{"compound": "AgZn2BO4", "space_group": "I-42m", "method": "r2SCAN meta-GGA", "electron mass (in the ab plane) [m_e]": 0.31, "electron mass (along c) [m_e]": 0.32}
{"compound": "CaIn6Sn5", "space_group": "Immm", "method": "r2SCAN meta-GGA", "calculated band gap with spin-orbit coupling [eV]": 0.00}
{"compound": "Cs2NaEuF6", "space_group": "Fm-3m", "method": "r2SCAN meta-GGA", "mean Bader charge (Cs) [e]": 0.91, "mean Bader charge (Na) [e]": 0.91, "mean Bader charge (Eu) [e]": 2.24, "mean Bader charge (F) [e]": -0.83}
{"compound": "Sr2AgZn6Al", "space_group": "C2/m", "method": "r2SCAN meta-GGA", "permittivity at 633 nm (ε1)": -11, "permittivity at 633 nm (ε2)": 18}
{"compound": "BaSrPt4Sn2", "space_group": "P-6m2", "method": "r2SCAN meta-GGA", "width of hyperbolic range [eV]": 0.82, "mean interband ε2 from 800 to 2500 nm": 11}
{"compound": "Ni8Ge2As", "space_group": "Immm", "method": "r2SCAN meta-GGA", "electrons per atom (filled shells, As 4s)": 1.6, "band centre from the Fermi level (filled shells, As 4s) [eV]": -12.91, "electrons per atom (filled shells, As 4p)": 3.8, "band centre from the Fermi level (filled shells, As 4p) [eV]": -5.70}
{"compound": "FeRhPtCu", "space_group": "F-43m", "method": "r2SCAN meta-GGA", "net moment [μB/atom]": 1.11}
{"compound": "LaMg4Pt2", "space_group": "P42/mnm", "method": "r2SCAN meta-GGA", "resistivity times mean free path along worst axis [×10⁻¹⁶ Ω m²]": 18.8}
{"compound": "TiMn2Pd8", "space_group": "C2/m", "method": "r2SCAN meta-GGA", "log moment slope with log volume": 0.36, "hydrostatic bulk modulus [GPa]": 166}
{"compound": "Sr3In9Al2", "space_group": "Immm", "method": "r2SCAN meta-GGA", "mean Bader basin volume (Sr) [Å³]": 21.0, "mean Bader basin volume (In) [Å³]": 30.1, "mean Bader basin volume (Al) [Å³]": 22.5}
{"compound": "Ba2ZnO3", "space_group": "C2/c", "method": "r2SCAN meta-GGA", "mean Bader basin volume (Ba) [Å³]": 24.4, "mean Bader basin volume (Zn) [Å³]": 12.3, "mean Bader basin volume (O) [Å³]": 16.4}
{"compound": "KEu(SO4)F", "space_group": "P-1", "method": "HSE06 hybrid DFT", "calculated band gap [eV]": 3.15}
{"compound": "CsFeMo2O8", "space_group": "P-3m1", "method": "r2SCAN+U", "energy above hull [meV/atom]": 0.0, "density [g/cm³]": 3.71}
{"compound": "Ag2Cu2TeO6", "space_group": "C2/m", "method": "HSE06 hybrid DFT", "calculated least direct gap [eV]": 2.44, "calculated band gap with spin-orbit coupling [eV]": 2.28}
{"compound": "Ba2La3Cu2CmO10", "space_group": "Amm2", "method": "r2SCAN+U", "other spins edge below the valence band top [eV]": 0.19, "other spins edge above the conduction band bottom [eV]": 0.90}
{"compound": "EuSnBr4", "space_group": "R-3m", "method": "r2SCAN+rVV10", "states at the Fermi level per eV per atom of its element (Eu 5d)": 0.004, "states at the Fermi level per eV per atom of its element (Eu 4f)": 0.99, "states at the Fermi level per eV per atom of its element (Sn 5s)": 0.00, "states at the Fermi level per eV per atom of its element (Sn 5p)": 0.006, "states at the Fermi level per eV per atom of its element (Br 4p)": 0.004}